{"formula": "N-decorated V_O near the interface between amorphous Al2O3 and monolayer MoS2", "case": "in the amorphous Al2O3, 1.5 Å away from interface 1", "xc": "HISS", "remark": "one site in one model; not checked against measurements", "energy required to remove the N atom to a free neutral atom at fixed defect charge 0 [eV]": 5.82}